First-principles data

Within r²SCAN+rVV10, the (-111) facet of triclinic AsTeSe$_2$ (space group P1) is found to have a specific surface energy of 0.1 J m-2.